First-principles data

formula	symmetry	system	theory	remark	result	lab value
FeCuO3 (01-12)	R-3, No. 148	-	r²SCAN+U	-	surface energy 1.3 J/m²	-
defect chalcopyrite ZnGa2S4	I-4	-	r²SCAN	-	magnetic moment 0.0 μB per atom	-
Ru2SiB2	I4/mmm, No. 139	-	r²SCAN	-	formation energy -0.5 eV per atom	-
InSnTe	R-3m	temperature: 300	HSE06+D3	-	lattice thermal conductivity along c at 300 K by the Boltzmann equation in HSE06 1.74 W/(m K)	-
CuHf4Si4 (1 1 2)	C2/m, No. 12	-	r²SCAN	-	surface energy 1.9 J/m²	-
LaHBr2	P6_3/mmc, No. 194	-	Boltzmann equation in r²SCAN+rVV10	-	share of the lattice thermal conductivity that is tunnelling between modes at 300 K by the Boltzmann equation in r2SCAN 0.69 %; ratio of the best direction's lattice thermal conductivity to the worst's at 300 K by the Boltzmann equation in r2SCAN 7.29; lattice thermal conductivity in its worst direction at 300 K by the Boltzmann equation in r2SCAN 1.22 W/(m K); mean width of the phonons, as a share of their frequency, at 300 K by the Boltzmann equation in r2SCAN 0.98 %; mean lattice thermal conductivity at 300 K by the Boltzmann equation in r2SCAN 6.34 W/(m K)	-
InSb3Se6	R3m	-	r²SCAN+rVV10	-	bulk modulus 36 GPa	-
Mo2Lu2C3 (1 0 1)	C2/m, No. 12	-	r²SCAN	-	surface energy 2.2 J/m²	-
AgCu6 (1 0 7)	Immm, No. 71	-	r²SCAN	-	work function 4.5 eV	-
CaSrO2	P4/mmm, No. 123	-	Boltzmann equation in r²SCAN	-	ratio of the best direction's lattice thermal conductivity to the worst's at 300 K by the Boltzmann equation in r2SCAN 1.12; lattice thermal conductivity in its worst direction at 300 K by the Boltzmann equation in r2SCAN 6.28 W/(m K); mean width of the phonons, as a share of their frequency, in r2SCAN at 300 K 6.4 %; mean lattice thermal conductivity at 300 K by the Boltzmann equation in r2SCAN 6.80 W/(m K)	-
wurtzite MgTe	P63mc	-	G₀W₀@r²SCAN, with spin-orbit coupling where it matters, averaged at 300 K, over all directions	-	mean hole mass by G0W0 0.95 mₑ	-
K8As2Te	R-3m, No. 166	-	r²SCAN+rVV10	-	bulk modulus 15 GPa	-
Pr3TiSb5	P63/mcm	-	r²SCAN	4f moments left out	magnetic moment 0.0 μB per atom	-
triclinic V2NiO6 (0 1 0)	-	-	r²SCAN+U+rVV10	-	ionization energy 7.8 eV	-
V3Sr2O9	Cc, No. 9	-	HSE06, on the structure from r²SCAN+U	-	electronic permittivity 3.86	-
ScAlCO	P63mc	-	Boltzmann equation in the hybrid HSE06	-	share of the lattice thermal conductivity that is tunnelling between modes at 300 K by the Boltzmann equation in HSE06 0.55 %; ratio of the best direction's lattice thermal conductivity to the worst's at 300 K by the Boltzmann equation in HSE06 1.15; lattice thermal conductivity in its worst direction at 300 K by the Boltzmann equation in HSE06 24.75 W/(m K); mean width of the phonons, as a share of their frequency, at 300 K by the Boltzmann equation in HSE06 0.89 %; mean lattice thermal conductivity at 300 K by the Boltzmann equation in HSE06 27.26 W/(m K); mean lattice thermal conductivity in HSE06 at 300 K in grains of 20 nm 8.87 W/(m K)	-
Mo2V2MgS8	Imm2, No. 44	-	HSE	-	theoretical band gap 1.4 eV	-
In5Hg4Te (0 0 1)	C2/m, No. 12	-	r²SCAN+rVV10	-	surface energy 0.5 J/m²	-
Hf3GeO8	P-43m	-	r²SCAN	-	lattice thermal conductivity along a at 300 K by the Boltzmann equation in r2SCAN 6.83 W/(m K); lattice thermal conductivity along b at 300 K by the Boltzmann equation in r2SCAN 6.83 W/(m K); lattice thermal conductivity along c at 300 K by the Boltzmann equation in r2SCAN 6.83 W/(m K); free path beyond which half of the heat is carried at 300 K by the Boltzmann equation in r2SCAN 37.8 nm; mean lattice thermal conductivity with one isotope of each element at 300 K by the Boltzmann equation in r2SCAN 6.85 W/(m K); share of the heat-carrying phonons' scattering that is by four-phonon collisions at 300 K by the Boltzmann equation in r2SCAN 5.2 %	-
MgRb2Te2	Ibam, No. 72	-	r²SCAN	-	lattice thermal conductivity in its best direction at 300 K by the Boltzmann equation in r2SCAN 1.03 W/(m K)	-
GeMo2O8	P2/c	-	HSE	-	theoretical least direct gap 4.04 eV; density 5.32 g/cm³; energy above competing phases 110 meV/atom	-
IrSbS (0 1 0)	Pca2_1, No. 29	-	r²SCAN+rVV10	-	surface energy 1.1 J/m²	-
UNiBa2O6	Fm-3m, No. 225	-	r²SCAN+U	-	density 7.61 g/cm³; energy above competing phases -11 meV/atom	-
GeSe2	Fd-3m, No. 227	-	HSE	-	theoretical band gap 0.1 eV	GeSe2 (amorphous): optical gap = 2.18 eV (298 K, Tauc gap)